Calculated properties

Formula, Symmetry, Case, Method, Remark, Result
Ti(C2H4)F3 on the Al-terminated (110) surface of Al3Ti, -, -, r2SCAN+rVV10//rev-vdW-DF2, the same calculation in rev-vdW-DF2 missed its lab check, formation energy w.r.t. Ti(s) + CH4(g) + HF(g) + H2(g) -4.85 eV
otherwise hydrogen-terminated Si(001) 2x1 surface, -, "reaction SiCl2(g) → SiCl2* (addition to dangling bonds; the Si atom bridges the two sites) at the two atoms of one dimer (bare Si and bare Si), 2.36 nm² simulation cell", r2SCAN+rVV10, one of the step's bonds has already formed, "change in zero-point energy on adsorption, before reaction 0.04 eV"
bare W(110), -, "Cl atom (bonded to 3 W of the surface; one of 2 alike) of reacted Cl2 (split into 2 × Cl (on W)), coverage 0.88 per nm²", r2SCAN ΔSCF on r2SCAN+rVV10 geometries, "its lab check passed, but had no case like this; other products may be lower", BE(Cl 2p3/2) relative to the Fermi edge with single-line experimental calibration 199.63 eV
reaction Al(CH3CH(CH2)CH3)2(dmap)* → Al(CH3CH(CH2)CH3)2* + dmap* on Al-terminated θ-CuAl2(001), -, dmap: 1-dimethylamino-2-propoxide, RPBE//rev-vdW-DF2, "the barrier may be too low, as DFT didn't follow the whole path; DFT didn't follow the whole path; the reactant is unbound in this method, so this means little", activation energy (E_a) relative to the adsorbed reactant state 0.56 eV
Sn(NMe2)4 adsorbed on bare Ru(0001), -, molecularly adsorbed at 0.99 per nm², rev-vdW-DF2, "the same calculation in r2SCAN+rVV10 missed its lab check; partly dissociated, with a bond stretched by over 18%; at best metastable, as a reacted form is lower in r2SCAN+rVV10", adsorption energy E_ads (negative = exothermic) -3.92 eV
C11b WSi2(110) / 4 atomic planes of hcp Ru(0001) / C11b WSi2(110) junction, -, "stack given from the bottom up, 1/3/1 in-plane cell matching, maximum strain 2.5%, parallel close-packed rows", RPBE, the same calculation in r2SCAN missed its lab check; an idealized interface; a lower structure may exist, work of adhesion of the interface between Ru and the upper WSi2 4.16 J m-2
the gas-phase dissociative electron attachment e⁻ + CuCl(PH3) → CuCl⁻ + PH3, -, -, ωB97M-V//ωB97X-D3(BJ), not checked against measurements, thermodynamic threshold (T = 0 K) 0.36 eV
an O vacancy near the interface of amorphous Al2O3 on amorphous InGaZnO4, -, 2.0 Å into the amorphous Al2O3 from interface 1, TASK, one site in one model; a metastable level in HSE06; the same calculation in HSE06 missed its lab check, thermodynamic charge-state transition energy (+1/0) measured from the valence band top of amorphous InGaZnO4 1.55 eV
clean TiN(100), -, "reaction Ru(C6H6)(chd) → Ru(chd)* + C6H6* (Ru(C6H6)(chd) = (benzene)(1,3-cyclohexadiene)ruthenium) at a full inhibitor layer of bis(dimethylamino)dimethylsilane (bound by SiMe2(NMe2)2 → SiC4H12N* + C2H6N*; 1.1 per nm²), less one molecule per cell,, 1.78 nm² periodic slab model", rev-vdW-DF2//r2SCAN+rVV10, not checked against measurements, E(adsorbed products) − E(separated reactants) -1.65 eV
ZnMe2 adsorbed on bare amorphous InGaZnO4, -, "coverage 0.86 per nm², intact", RPBE-D3//r2SCAN+rVV10, "not checked against measurements; one small patch, and a learned potential made the glass; at best metastable, as a reacted form is lower in r2SCAN+rVV10", adsorption energy E_ads (negative = exothermic) -0.99 eV
amorphous In-Zn oxide (In:Zn = 1:2), -, "O vacancy (charge +1; the missing O was bonded to 1 In and 2 Zn; nearest metals Zn at 1.9 Å, Zn at 1.9 Å, In at 2.1 Å, Zn at 3.3 Å and Zn at 3.4 Å)", HSE06 on r2SCAN geometries, not checked against measurements; a learned potential made the glass; this form is never the stable one in HSE06, "standard deviation of the complete electron paramagnetic resonance line shape from hyperfine coupling to indium, gallium and hydrogen nuclei 75.5 mT; second-moment width √M_2 of the full In, Ga and H ESR hyperfine envelope omitting the nucleus with the largest share of M_2 3.2 mT; effective fraction of the ~160-atom cell over which the spin is delocalised (participation ratio) 0.076"
amorphous TiO2 with 4.1 OH per nm², -, "MoO2Cl2 adsorbed on a full inhibitor layer of 3-hexyne (bound by hexyne + H* → C6H11*; 2.7 per nm²), less one molecule per cell,, 1.46 nm² cell, gas at 10 Pa", transition-state theory on HSE06-D3(BJ)//r2SCAN+rVV10, not checked against measurements; one patch of a glass that a learned potential made; with estimated vibrations, "log10 θ_mol,eq (fractional, non-reactive) at 400 °C -5.8"
alpha-beryllium monoxide, -, "O-site P, q = -1, without phonon-carrier scattering, orientational average", r2SCAN + T-matrix and Boltzmann transport, this method missed its lab check on dopants that give free carriers; the defect's scattering is probably a little low; the change in the bonds probably reaches beyond the atoms calculated, "phonon thermal conductivity at room temperature and a defect density of 1 × 10¹⁷ cm⁻³ 353 W/(m·K); lattice thermal conductivity at room temperature for a defect concentration of 1 × 10¹⁸ cm⁻³ 348 W/(m·K); phonon contribution to the thermal conductivity at room temperature with 1 × 10¹⁹ defects per cm³ 310 W/(m·K); lattice thermal conductivity κ_L (300 K, 1e20 defects/cm³) 175 W/(m·K); lattice thermal conductivity (LTC) with 1 × 10^21 defects/cm^3 at room temperature 64.4 W/(m·K)"
tantalum(III) nitride, "P-6m2, no. 187", "WC-type phase, stretched in the [0001] direction under uniaxial stress conditions", RPBE, -, "σ_true (tension, ε = 15%) 77.4 GPa"
normal-density amorphous SiO2 generated by bond switching, -, "one Kr atom, single-cell bottleneck in a ring containing 7 silicon and 7 oxygen atoms, center-to-nearest-atom distance 2.3 Å in the pristine glass, closest approach 2.68 Å between Kr and O, evaluated at the transition state", r2SCAN+rVV10, the glass is a bond-switching model, net Bader charge of the krypton atom 0.02 e; greatest distance moved by any atom of the glass 0.47 Å; strain energy E_strain of the host glass 0.57 eV
the gas-phase ion-pair formation e⁻ + PO2I → PO2⁻ + I⁺ + e⁻, -, -, PBE0-D3(BJ)//ωB97X-D3(BJ), not checked against measurements, thermodynamic threshold (T = 0 K) 9.37 eV
aqueous [WO2F2(OH)(H2O)]⁻, -, "distorted octahedral, singlet", ωB97M-V/SMD//B3LYP-D4 with no outer waters, -, IAO charge on W 2.13 e; mean IAO ligand charge ⟨q(F)⟩ -0.63 e; avg. O(oxo) IAO charge -0.76 e; hydroxide ligand IAO charge -0.46 e; net charge on the water ligand from IAO population analysis 0.11 e; IAO charge on the most positive H 0.431 e
"clean TiN(100) vs. amorphous Si3N4 (4.3 NH2/nm², 4.3 NH/nm²)", -, "initial uptake of tricarbonyl(trimethylenemethane)ruthenium after the inhibitor ethanol (100 Pa; a layer with a one-molecule gap in each cell wherever it stays), precursor partial pressure 10 Pa", transition-state theory on r2SCAN+rVV10 (no better than guessing on published processes), "this method missed its lab check on sticking probabilities; first steps on ideal surfaces, not a film's selectivity; one patch of a glass that a learned potential made; the limits are for a further step that takes 1 s or no time; the slab has a lower form; this approach missed its lab check on selectivity; uptake on Si3N4 is rough; uptake on TiN(100) may be too low", lower bound on log10 of the TiN(100):Si3N4 uptake-rate ratio at 150 °C -17.4; lower bound on log10 of the TiN(100):Si3N4 uptake-rate ratio at 250 °C -16.6; lower bound on log10 of the TiN(100):Si3N4 uptake-rate ratio at 350 °C -16.0; upper-bound log10 uptake-rate ratio TiN(100)/Si3N4 at 150 °C -4.3; upper-bound log10 uptake-rate ratio TiN(100)/Si3N4 at 250 °C -2.1; upper-bound log10 uptake-rate ratio TiN(100)/Si3N4 at 350 °C -2.1
clean Pt(111), -, "one impact of a neutral 6.8 eV Xe atom, target at 0 K, bombarded at 45° to the normal, line of incidence 0.97 and 1.34 Å from two Pt atoms in the top surface plane, depth zero at the highest host atom, negative on the vacuum side", r2SCAN molecular dynamics, "one trajectory, not a mean", projectile depth after 1.3 fs -4.27 Å; projectile depth after 24 fs -3.76 Å; projectile depth after 44.4 fs -3.30 Å; projectile depth after 64.8 fs -2.83 Å; projectile depth after 85.7 fs -2.38 Å; projectile depth after 108.2 fs -1.99 Å
Ru2Al3, "I4/mmm, no. 139", "interstitial O (O_i) diffusion, highest-energy transition state of (001) in-plane migration, O with 4 Al and 2 Ru neighbors", r²SCAN, "rough, from a coarse k-mesh", V_rel 7.7 Å³
oxygen adatom on a free-standing trigonal-prismatic (2H) MoS2 monolayer, -, -, HSE, -, most stable charge state for E_F at midgap 0.00 e; sole thermodynamically stable charge 0.00 e
B1-phase GaN with Sc occupying 66.7% of cation sites, -, "0 GPa, Sc32Ga16N48 quasirandom supercell, single configuration", HSE06 on r2SCAN+rVV10 geometries, not checked against measurements, valence band offset relative to the wurtzite phase (anion-aligned) 0.03 eV; CBM relative to wurtzite CBM (aligned at the anions) -0.63 eV
SrHg2, P6/mmm, r2SCAN structure, HSE, the lattice has imaginary phonons at 295 K in one or more functionals, "resistivity–mean free path product for transport along a, constant-λ approximation 16.7 ×10⁻¹⁶ Ω m²; ρ₀λ product along c (constant mean free path approximation) 17.0 ×10⁻¹⁶ Ω m²; ratio λ/⟨σ⟩ of mean free path to direction-averaged conductivity (constant λ) 16.8 ×10⁻¹⁶ Ω m²"
free-standing (100) slab of tetragonal (P42/nmc) ZrO2 with 8 cation layers, -, "hkl in the 3.6 × 3.6 × 5.2 Å cell setting, O → 2 F substitution at a coverage of 3 per 37 Å² on each surface", r2SCAN+rVV10, not checked against measurements; it may have no barrier to the lower form; only metastable, mean cation q_Bader (cation layer 7 from the higher-E_vac face) 2.72 e; mean cation q_Bader (cation layer 8 from the higher-E_vac face) 2.75 e